First-principles data

Ir(001)/Sc₂O₃(110) stack / r2SCAN+rVV10 / equilibrium interfacial distance d_0 1.61 angstrom
Ag(001)/corundum-structured In₂O₃(112̄0) stack / r2SCAN+rVV10 / equilibrium interfacial distance d_0 1.93 angstrom
AgMg(110)/Sc₂O₃(110) stack / r2SCAN+rVV10 / equilibrium interfacial distance d_0 2.13 angstrom
Sn(100) on HfSiO4(101) (zircon structure) / r2SCAN+rVV10 / equilibrium interfacial distance d_0 2.69 angstrom
Au(001)/rutile-structured TiO₂(110) stack / r2SCAN+rVV10 / equilibrium interfacial distance d_0 1.93 angstrom
Ag(111)/baddeleyite-structured HfO₂(001) stack / r2SCAN+rVV10 / equilibrium interfacial distance d_0 2.07 angstrom
Bi(0001)/β-gallia-structured Ga₂O₃(010) stack / r2SCAN+rVV10 / equilibrium interfacial distance d_0 2.43 angstrom
Au(111) on NaF(001) (rock salt structure) / r2SCAN+rVV10 / equilibrium interfacial distance d_0 3.00 angstrom
Cu(001) on KMgF3(110) (cubic perovskite structure) / r2SCAN+rVV10 / equilibrium interfacial distance d_0 2.01 angstrom
Ta(110)/YOF(0001) stack / r2SCAN+rVV10 / equilibrium interfacial distance d_0 2.32 angstrom
Ag(001)/LaScO₃(100) stack / r2SCAN+rVV10 / equilibrium interfacial distance d_0 2.27 angstrom
Bi(0001)/Li₂CO₃(001) stack / r2SCAN+rVV10 / equilibrium interfacial distance d_0 3.13 angstrom